MgInAlO4 [R3m] by r2SCAN+rVV10 → calculated smallest direct gap 3.510 eV
HgZnSTe [I2_12_12_1], uniaxial strain ∥ [001]: +1.5% by HSE06 → calculated smallest direct gap 1.147 eV